Computed values

Sc2PtS (Cmcm) by DFT-r2SCAN → total DOS at the Fermi energy calculated with SOC 0.48 per eV per atom, atomisation energy per atom including spin-orbit effects 5.71 eV/atom
TiTaMnCo (F-43m) by DFT-r2SCAN → total DOS at the Fermi energy calculated with SOC 0.52 per eV per atom, atomisation energy per atom including spin-orbit effects 5.23 eV/atom
RhIr (I41/amd) by DFT-r2SCAN → total DOS at the Fermi energy calculated with SOC 0.99 per eV per atom, atomisation energy per atom including spin-orbit effects 5.86 eV/atom
CsRuOsO6 (Imma) by DFT-r2SCAN → total DOS at the Fermi energy calculated with SOC 0.25 per eV per atom
HfIr3 (Pm-3m) by DFT-r2SCAN → total DOS at the Fermi energy calculated with SOC 0.67 per eV per atom, atomisation energy per atom including spin-orbit effects 7.14 eV/atom
TiTaB4 (Immm) by DFT-r2SCAN → total DOS at the Fermi energy calculated with SOC 0.23 per eV per atom, atomisation energy per atom including spin-orbit effects 7.09 eV/atom
Sc2Au6Zn (P42/mnm) by DFT-r2SCAN → total DOS at the Fermi energy calculated with SOC 0.36 per eV per atom
Pt9AgGa2 (P4/mmm) by DFT-r2SCAN → total DOS at the Fermi energy calculated with SOC 0.90 per eV per atom
IrZn3 (P63/mmc) by DFT-r2SCAN → total DOS at the Fermi energy calculated with SOC 0.35 per eV per atom, atomisation energy per atom including spin-orbit effects 2.92 eV/atom
LaYPtZn (Amm2) by DFT-r2SCAN → total DOS at the Fermi energy calculated with SOC 0.88 per eV per atom, atomisation energy per atom including spin-orbit effects 4.42 eV/atom
BaPtGa4 (Pmma) by DFT-r2SCAN → total DOS at the Fermi energy calculated with SOC 0.27 per eV per atom
Ca2IrPd3As4 (P-4m2) by DFT-r2SCAN → total DOS at the Fermi energy calculated with SOC 0.45 per eV per atom
Zr3PdSb7 (Pnma) by DFT-r2SCAN → total DOS at the Fermi energy calculated with SOC 0.29 per eV per atom
WMoCr (I4mm) by DFT-r2SCAN → total DOS at the Fermi energy calculated with SOC 0.48 per eV per atom
NiGaSn (F-43m) by DFT-r2SCAN → total DOS at the Fermi energy calculated with SOC 0.32 per eV per atom
Ni9IrPt2 (P4/mmm) by DFT-r2SCAN → total DOS at the Fermi energy calculated with SOC 1.23 per eV per atom, atomisation energy per atom including spin-orbit effects 4.87 eV/atom